Computed values

MACE-MPA-0 (machine-learned potential) run on rhombohedral ordered Rb0.5Li0.5TaO3 (space group R32) finished: volume = 13 Å³ per atom
DFT (PBEsol) run on hexagonal ordered Cd0.8Hg0.2S (space group P6_3mc) finished: volume = 25 Å³ per atom